Calculated properties

| formula | system | method | remark | core-level N 1s binding-energy shift (relative to N bonded to 2 C and Ga in gaseous Ga(NMe2)3) [eV] |
|---|---|---|---|---|
| OH-terminated amorphous InGaZnO4 (6.9 OH nm⁻²) | N atom (in C2H7GaNO; bonded to 2 C and Ga, and to Ga of the surface) of the adsorbed product of the step O-Ga(NMe2)2* + H2O → O-Ga(NMe2)(OH)* + HNMe2 (earlier: Ga(NMe2)3 monomer binds at O-H and loses NMe2 as HNMe2), at a coverage of 0.86/nm² | PBEsol ΔSCF on r²SCAN+rVV10 geometries | not checked against measurements; one small patch, and a learned potential made the glass; the surface is metastable, as it has a lower form; the product may have lower forms | 0.43 |